optB88-vdW//rev-vdW-DF2 predicts that the reaction Si2Cl6* → 2 SiCl3* on Si-terminated NbSi2(10-12) precovered with 7.8 Cl per nm² (supercell area of 1.53 nm²) (remark: the same calculation in rev-vdW-DF2 missed its lab check on clean surfaces' barriers; the surface itself rearranges; counts from the reactant's rearranged layer; the top may be too high, as its layer is in a higher form than the reactant's; the clean surface's value is doubtful; only an estimate, as no saddle converged) has a change in transition-state energy from the clean surface, with both energies relative to the gas of 3.82 eV.